Calculated properties

Within r²SCAN with HSE06 band edges, the point defect Ge_S in GeS2 (I-42d, No. 122) is found to have a zero phonon line (electron capture at charge +2) of 2.17 eV, a relaxation energy (electron capture at charge +2) of 0.74 eV, a mean phonon energy (electron capture at charge +2) of 25 meV, a lower bound on the Huang Rhys factor (electron capture at charge +2) of 29.3, a classical barrier to nonradiative capture (electron capture at charge +2) of 0.68 eV and an emission peak if radiative (electron capture at charge +2) of 1.43 eV.
The point defect Sn_Ca in calcium tin fluoride (CaSnF6) (Fm-3m, No. 225) was studied in r²SCAN with HSE06 band edges (remark: further charges may be stable), where its zero phonon line (hole capture at charge 0) equals 4.25 eV, its relaxation energy (hole capture at charge 0) equals 1.70 eV, its mean phonon energy (hole capture at charge 0) equals 56 meV, its lower bound on the Huang Rhys factor (hole capture at charge 0) equals 30.1, its classical barrier to nonradiative capture (hole capture at charge 0) equals 0.95 eV and its emission peak if radiative (hole capture at charge 0) equals 2.55 eV.